{"formula": "CaTiF6", "sg": "Fm-3m", "case": "(110) surface, ending in 2 F over CaTiF2", "xc": "r²SCAN", "outward relaxation of surface F atoms relative to the slab center [Å]": -0.01}
{"formula": "SrMg₂P₂ (0001) surface", "sg": "P3̄m1", "case": "Mg termination above P", "xc": "r²SCAN", "outward relaxation of surface Mg atoms relative to the slab center [Å]": -0.14}
{"formula": "Sc₃SiSe₂ (101̄) surface", "sg": "C2/c", "case": "Sc termination above ScSiSe₂", "xc": "r²SCAN", "outward relaxation of surface Sc atoms relative to the slab center [Å]": -0.27}
{"formula": "PrPdSn (101̄0) surface", "sg": "P6̄2m", "case": "Pr termination above Pd", "xc": "r²SCAN", "outward relaxation of surface Pr atoms relative to the slab center [Å]": -0.18}
{"formula": "apatite-type Ba₂La₃Si₃O₁₂F (0001) surface", "case": "half a layer of Ba termination above 3 O, La₃Si₃O₆F, 3 O, 2 Ba and 3 O", "xc": "r²SCAN", "outward relaxation of surface Ba atoms relative to the slab center [Å]": -0.10}
{"formula": "TiNi2Cu", "sg": "Pmmn", "case": "(010) surface, ending in half a plane of Ni over TiCu", "xc": "r²SCAN", "outward relaxation of surface Ni atoms relative to the slab center [Å]": -0.26}
{"formula": "Zr₅NiSb₃ (0001) surface", "sg": "P6₃/mcm", "case": "half a layer of Zr₂Ni termination above Zr₃Sb₃", "xc": "r²SCAN", "outward relaxation of surface Zr atoms relative to the slab center [Å]": -0.16, "outward relaxation of surface Ni atoms relative to the slab center [Å]": -0.49}
{"formula": "Cu₃O₂ (011̄2) surface", "sg": "R3̄m", "case": "half a layer of Cu termination above O", "xc": "r²SCAN", "outward relaxation of surface Cu atoms relative to the slab center [Å]": -2.42}